First-principles data

We ran r²SCAN on Ge-Sn co-doped m-ZrO2 (P21/c), 3.12 cat% Ge and 3.12 cat% Sn (zero pressure, one Zr30GeSnO64 SQS) (remark: not checked against measurements) and found that its mean optical dielectric constant is 4.81. When Al(N(CH3)2)F2* decomposition to Al(N(CH3)2)F* + F* over the Al/Ru-terminated (110) surface of RuAl is calculated with harmonic transition-state theory on rev-vdW-DF2 (remark: this method missed its lab check on barriers), the log10 k_fwd (s⁻¹) at 200 °C is 5.2, the log10 k_fwd (s⁻¹) at 300 °C is 6.7, the log10 k_fwd (s⁻¹) at 400 °C is 7.7, the log10 kb (s⁻¹ per site, unit coverages) at 300 °C is 11.2 and the log10 of the reaction probability per incident gas molecule at 300 °C is 0.0. When C on Al's site next to C on Al's site in alpha-Al2O3 in R-3c (charge +3, spin 1/2, about C1 symmetry, nucleus: O with 4 Al at 1.87 to 2.05 Å, 2.47 Å from the atom with the most spin) is calculated with HSE, the ¹⁷O A_iso is -18.6 MHz, the ¹⁷O dipolar hyperfine coupling T (A∥ = a_iso + 2T) is -23.1 MHz, the quadrupolar coupling constant χ of oxygen-17 is 0.91 MHz, the nuclear quadrupole coupling asymmetry η is 0.87, the ∫(ρ↑ − ρ↓) dV over the atom's Voronoi cell is 0.131 electrons and the s-orbital spin population in the atom's PAW sphere is 0.003 electrons. We ran ωB97X-D3(BJ) on the reactant-complex minimum on the gas-phase potential energy surface for the protolysis InF3 + (CH3)3CNH2 → In((CH3)3CNH)F2 + HF (spin singlet) and found that its interatomic distance R(In-F) for the bond cleaved during the reaction is 1.96 angstrom, its Mayer bond order of the reaction's scissile In–F bond is 0.82, its interatomic distance R(H-N) for the bond cleaved during the reaction is 1.02 angstrom, its Mayer bond order of the reaction's scissile H–N bond is 0.95, its indium–nitrogen distance for the bond that the reaction forms is 2.23 angstrom and its Mayer bond order of the In–N bond formed in the reaction is 0.46.